Computed values

HSE predicts that Au2 Hg1 Sc1 Si2 (space group P-6m2) (+1.5% biaxial strain in the (0001) plane) (remark: without LO-TO splitting) has a maximum zone-center phonon frequency (no LO-TO splitting) of 311 cm⁻¹.
Stillinger-Weber (force field) predicts that S1 Se2 Te1 Zn4 (space group Pmm2) (remark: without LO-TO splitting) has a maximum zone-center phonon frequency (no LO-TO splitting) of 428 cm⁻¹.
GGA-PBEsol gives Ag1 As1 Cl6 Rb1 (space group C2) (remark: without LO-TO splitting) a maximum zone-center phonon frequency (no LO-TO splitting) of 286 cm⁻¹.
HSE predicts that ScZrRhCu (space group F-43m) (at 3 GPa) (remark: without LO-TO splitting) has a maximum zone-center phonon frequency (no LO-TO splitting) of 241 cm⁻¹.
GGA-PBEsol gives ordered Mg0.25Cd0.75O (space group P-43m) (remark: without LO-TO splitting) a maximum zone-center phonon frequency (no LO-TO splitting) of 496 cm⁻¹.
HSE gives Mo5 Ta1 (space group Cmmm) (remark: without LO-TO splitting) a maximum zone-center phonon frequency (no LO-TO splitting) of 292 cm⁻¹.
PET-OMAD-S+D3(BJ) (machine-learned potential) gives ordered Ga0.2Al0.8P (space group R3m) (remark: without LO-TO splitting) a maximum zone-center phonon frequency (no LO-TO splitting) of 479 cm⁻¹.
GGA-PBEsol predicts that Cs2SrMg2S4 (space group C2/m) (-1.6% biaxial strain in the (001) plane) (remark: without LO-TO splitting) has a maximum zone-center phonon frequency (no LO-TO splitting) of 392 cm⁻¹.
GGA-PBEsol predicts that Ca1 Ge1 Mg1 (space group P6_3/mmc) (remark: without LO-TO splitting) has a maximum zone-center phonon frequency (no LO-TO splitting) of 303 cm⁻¹.
GGA-PBEsol gives Ge6 Pb1 Si1 (space group I-4) (remark: without LO-TO splitting) a maximum zone-center phonon frequency (no LO-TO splitting) of 353 cm⁻¹.
GGA-PBEsol predicts that F6 Ga1 In2 Na1 (space group R-3m) (remark: without LO-TO splitting) has a maximum zone-center phonon frequency (no LO-TO splitting) of 511 cm⁻¹.
BLYP gives Au2AgZn (space group P4/mmm) (at 9 GPa) (remark: doubtful: it relaxed to a cell whose proportions differ from the given one's by over 8%; without LO-TO splitting) a maximum zone-center phonon frequency (no LO-TO splitting) of 184 cm⁻¹.